Computed values

crystal & space group & system & functional & calculated bandgap energy [eV] \\
\hline
B2 TiPd & Pm$\bar{3}$m, cubic & at 7.5 GPa & hybrid DFT (HSE06) & 0.00 \\
Sc$_{4}$IrCu$_{2}$Zn & R$\bar{3}$m, rhombohedral & - & DFT (r2SCAN) & 0.00 \\
Cd$_{6}$Hg$_{2}$Se$_{5}$Te$_{3}$ & P3m1, trigonal & - & hybrid DFT (HSE06) & 0.32 \\
Hf$_{6}$Sn$_{2}$As & P$\bar{6}$2m, hexagonal & - & hybrid DFT (HSE06) & 0.00 \\
WTa$_{2}$S$_{4}$Se$_{2}$ & P$\bar{6}$m2, hexagonal & -1.5% biaxial strain in the (0001) plane & r2SCAN+D3(BJ) & 0.00 \\
BaTiPb$_{2}$O$_{6}$ & P4mm, tetragonal & - & SOGGA11-X & 3.33 \\
LaCuO3 & R-3c & +1% biaxial strain in the (0001) plane, other dimensions held & hybrid DFT (HSE06) & 0.00 \\
Ir$_{2}$PtGa$_{3}$ & P4/mmm, tetragonal & - & hybrid DFT (HSE06) & 0.00 \\